MnN2 (No. 115) was studied in r²SCAN, where its magnetization M equals 0.00 μB/atom.
Within r²SCAN, Sr2MoOS3 (P21) is found to have a magnetization M of 0.00 μB/atom.
Within r²SCAN, Nb3NiN4 (No. 71) is found to have a magnetization M of 0.00 μB/atom.
Pd12Mn3Ta (No. 123) was studied in r²SCAN (remark: the magnetic order is undecided), where its magnetization M equals 0.89 μB/atom.
Fe3Mg5H20 (No. 8) was studied in r²SCAN, where its magnetization M equals 0.00 μB/atom.
Within r²SCAN, GaRu3Fe4 (No. 166) is found to have a magnetization M of 1.67 μB/atom.
FeTaTi18C20 (No. 87) was studied in r²SCAN (remark: the magnetic order is undecided), where its magnetization M equals 0.00 μB/atom.
Fe2W2O9 (Cmc21) was studied in r²SCAN+U, where its magnetization M equals 0.00 μB/atom.
Ba2SnMo2N4 (Immm) was studied in r²SCAN, where its magnetization M equals 0.00 μB/atom.
Within r²SCAN+rVV10, La2WO5(O2) (P1) is found to have a magnetization M of 0.00 μB/atom.
Within r²SCAN, CuRu (No. 12) is found to have a magnetization M of 0.00 μB/atom.
Within GGA-PBEsol, CoAc2N2 (No. 139) is found to have a magnetization M of 0.26 μB/atom.